DFT results

| formula | symmetry | system | method | surface energy [J/m2] |
|---|---|---|---|---|
| Pd8Ti(001) slab | I4/mmm, No. 139 | 5.8-Å-thick slab | MACE-MPA-0 (machine-learned potential) | 1.66 |